Computed values

Sc$_{2}$Cu$_{3}$RbS$_{5}$ (space group Cmcm, #63) was studied in r²SCAN shifted to the HSE06 gap, where its refractive index at 589 nm (along a) equals 3.02, its refractive index at 589 nm (along b) equals 3.03 and its refractive index at 589 nm (along c) equals 3.20.
Within r2SCAN meta-GGA, Sc10Ga3Ge3 (space group P-62m) is found to have a states at the Fermi level per eV per atom of its element (Sc 3d) of 0.61, a states at the Fermi level per eV per atom of its element (Ga 4s) of 0.004, a states at the Fermi level per eV per atom of its element (Ga 4p) of 0.24, a states at the Fermi level per eV per atom of its element (Ge 4s) of 0.003 and a states at the Fermi level per eV per atom of its element (Ge 4p) of 0.090.
V3Te2Se4 (space group P3m1) was studied in r²SCAN+rVV10, where its states at Fermi level with spin-orbit coupling equals 0.12 per eV per atom.
Within r²SCAN+rVV10, Sn$_{2}$AuGeTe$_{4}$ (space group P2/m, #10) is found to have a states at the Fermi level of 0.27 per eV per atom.
Sn$_{2}$KI$_{5}$ (space group I4/mcm, #140) was studied in HSE06 hybrid DFT, where its calculated least direct gap equals 2.07 eV, its calculated band gap with spin-orbit coupling equals 1.86 eV and its calculated least direct gap with spin-orbit coupling equals 1.90 eV.
VO$_{2}$F (space group Cc, #9) was studied in HSE06 hybrid DFT, where its calculated band gap equals 2.92 eV.
Within r2SCAN meta-GGA, IrBiO$_{4}$ (space group C2/c, #15) is found to have a mean Bader charge (Bi) of 1.99 e, a mean Bader charge (Ir) of 2.08 e and a mean Bader charge (O) of -1.02 e.
Rh$_{3}$YH$_{6}$ (space group R32, #155) was studied in r2SCAN meta-GGA, where its interband ε2 (3 eV) equals 6.4 and its interband ε2 (5 eV) equals 7.0.